Calculated properties

Q: What does transition-state theory on optB88-vdW//r2SCAN+rVV10 give for bis(diethylamino)silane adsorbed on methylated amorphous SiO2 (a model of SiOCH), with 2.8 Si-CH3 and 1.4 OH per nm² (1.45 nm² cell) (remark: not checked against measurements; one patch of a glass that a learned potential made; the slab may have a lower form)?
A: The Arrhenius E_des for intact molecular desorption at 250 °C is 1.19 eV, the lg(k_des/s⁻¹), molecular desorption, T = 150 °C is 5.3, the lg(k_des/s⁻¹), molecular desorption, T = 250 °C is 8.0, the lg(k_des/s⁻¹), molecular desorption, T = 350 °C is 9.9 and the lg(k_des/s⁻¹), molecular desorption, T = 450 °C is 11.2.

Task: estimate the transition-state theory on optB88-vdW//r2SCAN+rVV10 result for isopropanol adsorbed on amorphous Si3N4 with surface densities of 4.3 NH2 and 4.3 NH per nm² (1.16 nm² of surface per supercell) (remark: not checked against measurements; one patch of a glass that a learned potential made; the slab has a lower form).
Answer: Arrhenius E_des for intact molecular desorption at 250 °C 0.85 eV, lg(k_des/s⁻¹), molecular desorption, T = 150 °C 6.8, lg(k_des/s⁻¹), molecular desorption, T = 250 °C 8.7, lg(k_des/s⁻¹), molecular desorption, T = 350 °C 10.0 and lg(k_des/s⁻¹), molecular desorption, T = 450 °C 10.9

Task: estimate the transition-state theory on r2SCAN+rVV10 result for RuO4 adsorbed on a full inhibitor layer of aniline (bound by aniline → C6H6N* + ½ H2; 1.9 per nm²), less one molecule per cell, on bare Ru(0001) (1.57 nm² cell) (remark: not checked against measurements; with estimated vibrations).
Answer: Arrhenius E_des for intact molecular desorption at 250 °C 4.69 eV, log₁₀ of the Arrhenius prefactor for desorption of the intact molecule, in s⁻¹, at 250 °C 17.7, lg(k_des/s⁻¹), molecular desorption, T = 150 °C -38.1, lg(k_des/s⁻¹), molecular desorption, T = 250 °C -27.4 and lg(k_des/s⁻¹), molecular desorption, T = 350 °C -20.2

Q: What does transition-state theory on optB88-vdW//r2SCAN+rVV10 give for MoCl5 adsorbed on a full inhibitor layer of trichloro(propyl)silane (bound by Si(nPr)Cl3 → SiC3H7* + 3 Cl*; 1.3 per nm²) on clean tungsten (110) surface (1.48 nm² of surface per supercell) (remark: not checked against measurements; the inhibitors move aside, over an unknown barrier; with estimated vibrations)?
A: The Arrhenius E_des for intact molecular desorption at 400 °C is 2.93 eV, the lg(k_des/s⁻¹), molecular desorption, T = 250 °C is -9.6, the lg(k_des/s⁻¹), molecular desorption, T = 400 °C is -3.3 and the lg(k_des/s⁻¹), molecular desorption, T = 550 °C is 0.7.

Task: estimate the transition-state theory on HSE06-D3(BJ)//r2SCAN+rVV10 result for Mo(CO)6 adsorbed on a full inhibitor layer of 2,2,6,6-tetramethyl-3,5-heptanedione (enol) (bound by Hthd + OH* → C11H19O2* + H2O; 1.8 per nm²), less one molecule per cell, on amorphous Al2O3 with 7.2 OH per nm² (1.11 nm² cell) (remark: not checked against measurements; one patch of a glass that a learned potential made; the slab has a lower form; with estimated vibrations).
Answer: Arrhenius E_des for intact molecular desorption at 250 °C 0.67 eV, lg(k_des/s⁻¹), molecular desorption, T = 150 °C 8.4, lg(k_des/s⁻¹), molecular desorption, T = 250 °C 10.0 and lg(k_des/s⁻¹), molecular desorption, T = 350 °C 11.0

Q: What does transition-state theory on optB88-vdW//r2SCAN+rVV10 give for (cyclopentadienyl)tris(dimethylamido)hafnium adsorbed on a full inhibitor layer of bis(dimethylamino)dimethylsilane (bound by SiMe2(NMe2)2 + H* → SiC4H12N* + C2H7N; 1.7 per nm²), less one molecule per cell, on OH-terminated amorphous HfO2 (6.7 OH nm⁻²) (1.19 nm² of surface per supercell) (remark: not checked against measurements; one patch of a glass that a learned potential made; with estimated vibrations)?
A: The Arrhenius E_des for intact molecular desorption at 250 °C is 1.60 eV, the lg(k_des/s⁻¹), molecular desorption, T = 150 °C is 0.0, the lg(k_des/s⁻¹), molecular desorption, T = 250 °C is 3.7 and the lg(k_des/s⁻¹), molecular desorption, T = 350 °C is 6.1.